When rock-salt YAs (Fm-3m) is calculated with MACE-MPA-0 (machine-learned potential), the VRH shear modulus G is 50.06 GPa, the E_VRH is 123.2 GPa, the single-crystal elastic constant C11 is 171.2 GPa, the single-crystal elastic constant C12 is 28.74 GPa, the single-crystal elastic constant C44 is 39.40 GPa and the isotropic Poisson ratio (VRH) is 0.231. We ran SevenNet-l3i5+D3(BJ) (machine-learned potential) on marcasite-type RuAs₂ ((001) plane strained biaxially by +3%) and found that its energy relative to the unstrained structure is 32.64 meV per atom and its mean in-plane normal stress in the tension-positive convention is 9.997 GPa.